First-principles data

Ba2Hf2ZrO8 in C2/m | r2SCAN+rVV10 (remark: doubtful: it includes the strain energy of another functional's geometry) | ΔE_mix vs. C2/m Ba2Hf3O8 and C2/m Ba2Zr3O8 4.709 meV/atom